Calculated properties

compound	space group	case	theory	remark	result
•Si≡Si3 defect near the HfO2/Si(001) interface	-	0.7 Å into the Si from interface 2, the lower (001) face of Si against HfO2, total charge -1, reaction: Si-H + H in a bond of the channel → bare Si + H2	HISS	one path at one site in one model; only one step of a longer route, starting from an intermediate; the same calculation in HSE06 missed its lab check	forward energy barrier 1.11 eV
TaBr5* + Si* → TaBr4* + SiBr* on Si-terminated TaSi2(10-12) with a Si precoverage of 11.8 per nm²	-	in-plane cell area 1.53 nm²	harmonic transition-state theory on RPBE//rev-vdW-DF2	the surface itself rearranges; may be too fast, as any rise to the separated fragments isn't counted	log10(kf/s⁻¹) at 200 °C, per site at unit coverages 8.9; log10(kf/s⁻¹) at 300 °C, per site at unit coverages 9.6; log10(kf/s⁻¹) at 400 °C, per site at unit coverages 10.1
clean wurtzite ZnO(10-10)	-	ordered monolayer of the sulfonic acid C8H18O3S (R-SO3H → RSO3* + H*, R = octyl, H* on a surface anion)	r²SCAN+rVV10 on rev-vdW-DF2 geometries	this kind of calculation missed its lab check	energetically most favorable coverage on a per-molecule basis (out of 2.39, 2.98 and 3.98) 2.98 molecules/nm²
4H-SiC	-	Be_Si, 4H polytype, charge 0, C1 symmetry, local vibrational mode: the highest of 2, mainly a stretch of C-Be, in a phonon gap	r2SCAN	its lab check passed, but had no case like this; the ground state's spin is unsure	¹²C→¹³C isotope shift of the harmonic frequency for one C atom 1.78 Å from the defect's Be -16.0 cm^-1
θ-Al2O3	C2/m	vacancy of O next to interstitial H, charge +1, at a 3-fold site of O, Cs symmetry	r2SCAN	the H fills the vacancy	minimum H-Al bond distance at the defect site 1.709 angstrom; net μ_spin 0 μB
Cl-substituted TiO2-terminated tetragonal SrTiO3(001), initially bare, with 5.0 O per nm² each swapped for 2 Cl	-	surface area of 1.21 nm² per cell	r²SCAN+rVV10	a rebuilt layer, which a real surface needn't reach	initial mean Bader charge on lifted surface Sr with 5 bonds to added Cl 1.62 e; Bader charge after modification (mean), lifted surface Sr bonded to 5 added Cl 1.65 e; Sr–O bond length before modification, averaged over the intact back bonds of raised surface Sr bonded to 5 added Cl 2.656 angstrom; avg. Sr–O backbond length, post-modification (intact bonds only, raised surface Sr with 5 added Cl attached) 2.558 angstrom
β-Si3N4(10-10) with NH2 and NH coverages of 4.5 and 4.5 nm⁻²	-	band of the wag of NH2 bonded to Hf and Si (mixed with the twist of NH2 bonded to Hf and Si; one mode per cell) at the reacting site after the step N-H* + HfCl4 → N-HfCl3* + HCl, in-plane cell area of 1.3 nm²	PBEsol	not checked against measurements; the product may have lower forms; rough, from few k-points	IIR per cell (in-plane, x + y) 140 km/mol
oxidative attack of Br2 on the Si–Ge bond of the SiH2(GeH3)–GeH3 cluster model of SiGe in water	-	extra explicit H2O: 3, etchant: 1 mol/L, mechanism: one-step oxidation	LC-ωPBE-D3(BJ)/SMD//B3LYP-D4	this method missed its lab check	reactant-complex free energy at 25 °C, referenced to the free reactants 43.0 kJ mol⁻¹; Gibbs energy of the transition state relative to the separated reactants (Si-O forms, Ge-Br forms, Si-Ge breaks, Br-Br breaks and H transfer, 25 °C) 116.9 kJ/mol; ΔG of the product complex vs. separated reactants (25 °C) -246.1 kJ mol⁻¹
amorphous SiOCN with 11 at.% H (Si40O40N18C10H14 model)	-	reaction Si-C + CH3OH → Si-OCH3 + H-C of one molecule with one Si-C bond, at one 1.86 Å bond picked as typical, with the attacked Si bonded to 2 O, 1 N and 1 C, and the leaving C to 2 H and 2 Si at angles of 109°, 110° and 112° to the bond, with the molecule beside it, before it reacts	r²SCAN+rVV10	the glass is a bond-switching model	r(Si_attacked–C_leaving) 1.86 angstrom; distance of the molecule's oxygen atom from the attacked silicon atom 4.07 angstrom; O–H distance (O from the molecule, H the transferred atom) 0.97 angstrom; distance between the leaving C and the transferred H 5.93 angstrom
α-cristobalite SiO2(101) with 4.9 single silanols per nm²	-	band of the O-H stretch of weakly hydrogen-bonded OH bonded to Si (the higher in wavenumber of 2 such; 2 modes per cell) at the reacting site before the step O-SiMe3* + SiCl4 → O-SiCl3* + SiMe3Cl (earlier: SiMe3(NMe2) binds at O-H and loses NMe2 as HNMe2), 1.6 nm² cell	PBEsol	not checked against measurements; rough, from few k-points	IIR per cell (in-plane, x + y) 880 km/mol
gaseous GeHEt3	-	name: triethylgermane	binary-encounter-Bethe (BEB) theory on G0W0 levels//ωB97X-D3(BJ)	not checked against measurements	total electron impact ionisation cross-section at 70 eV 22.6 Å²; total electron impact ionisation cross-section at 100 eV 21.7 Å²; total electron impact ionisation cross-section at 200 eV 16.7 Å²; total electron impact ionisation cross-section at 500 eV 9.59 Å²; total electron impact ionisation cross-section at 1000 eV 5.75 Å²
amorphous indium gallium oxide with an atomic In:Ga ratio of 3:1	-	O atom (neighbours Ga at 1.87 Å (which has 4 O), Ga at 1.92 Å (4 O), In at 2.33 Å (6 O), In at 2.34 Å (5 O); 2.58 Å from the defect) at an O vacancy (charge +2; the missing O was bonded to 2 In and 2 Ga; nearest metals Ga at 2.2 Å, Ga at 2.3 Å, In at 2.3 Å, In at 2.4 Å and Ga at 3.6 Å)	r2SCAN	not checked against measurements; a learned potential made the glass; without the cell's charged background, about 0.2 eV higher per unit of positive charge; with the core hole its sign may differ	O 1s BE shift (initial state only) vs. mean O BE of the defect-free film 0.82 eV; ΔEB(O 1s, initial state) with respect to the same site in the defect-free cell 0.76 eV
the intermediate in the aqueous cleavage of the Mo-N bond of MoO2(OH)-NHMoO2OH (a cluster model of the oxidised surface of a nitride of Mo) by HCl	-	3 further explicit waters, etchant at 1 mol/L, its parts already together, a path on which the metal first binds the new group; at this point: with the bond whole and a new group other than water on the metal	B3LYP-D4/C-PCM	-	Mo–N_LG distance (LG: leaving group) 2.158 angstrom; new-bond length d(Mo–Cl) 2.359 angstrom; angle θ between the newly formed bond and the bond to the leaving group (LG) 156 degrees
reaction Rh(CH2CHCH2)(CO)2* → Rh(CH2CHCH2)(CO)* + CO* on Si-terminated MnP-type RhSi(011) (axes b < a < c) precovered with 3.8 CH2CHCH2 per nm²	-	in-plane cell area 1.58 nm²	harmonic transition-state theory on optB88-vdW//rev-vdW-DF2	the same calculation in rev-vdW-DF2 missed its lab check on clean surfaces' barriers; the layer has a lower arrangement that the search missed; the layer rearranges into a higher form than its reference, and a lower one may exist; any barrier to entering the layer is left out; may be too fast, as any rise to the separated fragments isn't counted	log10 of the reactive sticking coefficient at 300 °C, neglecting site blocking by the layer 0.0
zinc-blende GaP	-	Si_P, lowest-energy structure taken separately for each charge	r2SCAN	not checked against measurements	Ω_rel at q = 0 4.0 Å^3; formation energy sensitivity to equibiaxial tensile strain in the (001) plane for the defect with charge 0, ∂E_form/∂ε -25 meV/%; dE_f/dε for uniaxial stress ∥ [110] (ε > 0 in tension, q = 0, min. over orientations) -34 meV/%; strain derivative of the defect formation energy for uniaxial stress along [110] (tensile strain positive), charge state 0, maximum over defect orientations 9 meV/%
(2×1)-reconstructed Si0.5Ge0.5(100) surface with every dimer atom capped by a single Cl	-	one impact of a neutral 50 eV Ar atom, tilted 75° from normal incidence, impact parameter 1.85 Å relative to Cl 1.9 Å above the top and 1.08 Å relative to Cl 2.0 Å above the top, 0 K, depth referenced to the highest host atom (negative above)	r²SCAN molecular dynamics	one trajectory, not a mean	ΔPE at 25.9 fs 0.02 eV; ΔPE at 30.1 fs 0.17 eV; ΔPE at 68.2 fs 2.52 eV; ΔPE at 84.8 fs 7.02 eV; ΔPE at 104 fs 2.99 eV; ΔPE at 140.4 fs 4.74 eV
Cu(111): cyclo[CCH(O)CHCHCH]* → cyclo[CCHCHCHCH]* + O*	-	-	harmonic transition-state theory on rev-vdW-DF2	this method missed its lab check on barriers	log10 of the forward rate constant in s⁻¹ at 200 °C 6.3; log10 of the forward rate constant in s⁻¹ at 300 °C 7.5; log10 of the forward rate constant in s⁻¹ at 400 °C 8.3; log10 kb (s⁻¹ per site, unit coverages) at 300 °C 5.2
amorphous In-Ga-Zn-O (In:Ga:Zn = 5:1:6)	-	non-defective	HSE06 ΔSCF on r²SCAN geometries	such values missed their lab check; a learned potential made the glass	Δ⟨BE(O 1s) − BE(In 3d)⟩ vs crystalline In2O3, max over 7 quenched samples 0.00 eV; sample-to-sample variation (1σ) of the shift in the average O 1s minus In 3d binding-energy separation for 7 quenched samples 0.04 eV; average over 7 quenched samples of the change in the mean O 1s less Zn 2p binding-energy difference relative to crystalline ZnO -0.43 eV; minimum over 7 quenched samples of the change in the average O 1s minus Zn 2p binding-energy separation relative to crystalline ZnO -0.55 eV; Δ⟨BE(O 1s) − BE(Zn 2p)⟩ vs crystalline ZnO, max over 7 quenched samples -0.31 eV; sample-to-sample variation (1σ) of the shift in the average O 1s minus Zn 2p binding-energy separation for 7 quenched samples 0.08 eV
Nb3Al	Pm-3n	-	PBEsol + non-self-consistent spin-orbit coupling on rescaled r²SCAN geometries	not checked against measurements	ballistic conductance per cross-sectional area of the bulk crystal for [10-1] transport at 300 K 0.935 ×10¹⁵ S/m²
gaseous NbCl5(NMe3)⁻	-	doublet, anion of: pentachloro(trimethylamine)niobium	ωB97X-D3(BJ)	-	Nb Hirshfeld charge 0.57 e; minimum Hirshfeld charge on a single Cl atom -0.36 e; highest net charge on an individual chlorine atom from Hirshfeld population analysis -0.27 e; Hirshfeld group charge on the Me3N ligand -0.02 e; Hirshfeld spin population on the Nb atom 0.81; minimum stockholder (Hirshfeld) spin population at an individual Cl atom 0.00
o-HfO2	Pca21	(La_Hf–N_O) defect complex, lowest-energy structure taken separately for each charge	HSE06	its two charges lie on unlike sites or axes; not checked against measurements	(+1/0) donor level above the valence band 1.92 eV; pressure coefficient of ε(+1/0) − EV -10 meV/GPa; linear pressure coefficient of E_CBM − ε(+1/0) 19 meV/GPa
Ir	Fm-3m	decohesion at a (111) layer of tin atoms substituting for iridium, 1 Sn per 4 primitive in-plane unit cells (planar density 3.91 × 10¹⁴ cm⁻²), electrically neutral cell, cleaved between layers initially 2.22 Å apart, Sn on the relaxed fracture surface	r2SCAN	-	QTAIM atomic charge q(Sn) 0.90 e; d_min(Sn-Ir) 2.781 angstrom; z(Sn) − z(topmost host atom) 0.59 angstrom
ordered In0.25Al0.75As	P-43m	Ga_Al, chemically ordered alloy, elemental reservoirs (Δμi = 0 for all species)	HSE06	not checked against measurements	formation energy (EF = Eg/2) 0.36 eV; thermodynamically stable charge state at EF = E_VBM + Eg/2 0.00 e; formation energy in the 0 charge state with the Fermi level at the valence band maximum 0.36 eV
reaction Ni(acac)* → Ni* + acac* on Ni/Si-terminated NiSi(111)	-	acac: acetylacetonate	r²SCAN+rVV10//rev-vdW-DF2	the same calculation in rev-vdW-DF2 missed its lab check; no saddle was found on the path	maximum energy along the proposed reaction path, relative to the adsorbed reactant 0.16 eV